r²SCAN run on PaPb3 (space group Pm-3m) finished: site magnetic moment (max.) = 1.30 μ_B, magnetic polarization J = 0.00 T, abs(P(EF)) = 0.00 %, FM stabilisation energy against the most favourable competing order = -59 meV per magnetic atom
r2SCANh run on CuAlTeS (space group Cc) finished: formation enthalpy = -0.7 eV atom⁻¹